First-principles data

At the PBE0-D3(BJ)//ωB97X-D3(BJ) level, gaseous HfF4(OMe2) (name: (dimethyl ether)tetrafluorohafnium) (remark: not checked against measurements; the ion is at best metastable; a dipole-bound anion wouldn't show in this basis) shows an EA (adiabatic) of -0.30 eV. According to r²SCAN, Ta migration by the vacancy mechanism in MoSi2 [I4/mmm] (on Mo's site, paired with a vacancy of Mo) (remark: a structure wasn't relaxed in its final electronic state) has a Bader charge of Ta in the lowest-energy configuration of 0.81 e, a magnetic moment of Ta in the lowest-energy state of 0.0 μB, a relaxation volume Ω_rel of the lowest-energy state of 0.1 Å3, a minimum Ta-Si distance in the ground state of 2.61 Å and a minimum Ta-Mo distance in the ground state of 3.21 Å. According to harmonic transition-state theory on rev-vdW-DF2, CHCHCHCHCH* formation from adsorbed cyclopentadienyl on Ru(10-11) (remark: this method missed its lab check on barriers) has a log10(k_f/s⁻¹) at 200 °C of 7.4, a log10(k_f/s⁻¹) at 300 °C of 8.4, a log10(k_f/s⁻¹) at 400 °C of 9.1 and a log10(k_rev/s⁻¹) at 300 °C of 7.0. At the PBE0-D3(BJ) level, gaseous SnMe3(OAc) shows a distance from the central Sn to the ligand C atom of 2.130 Å, a shortest Sn-O bond length (center to ligand) of 2.068 Å, a maximum Sn-O distance between the central atom and its ligands of 2.781 Å, an IAO charge on the central Sn of 1.37 e and a QTAIM charge on the central Sn of 1.80 e.